DFT results

r2SCAN+rVV10 predicts that an atomically thin sheet of rhombohedral CdSnSeTe in R3m (4 layers) (remark: doubtful) has a work function φ of 4.51 eV. DFT-PBEsol gives tetragonal CaAuBi2(100) in I4/mmm (9.4 Å film) a work function φ of 3.84 eV. DFT-PBEsol predicts that the (101) surface of CoNi5 in P4/mmm (7.1 Å film) has a work function φ of 4.73 eV. r2SCAN+rVV10 predicts that hexagonal Ba3MnN3(0001) in P63/m (10.9 Å film) has a work function φ of 2.60 eV.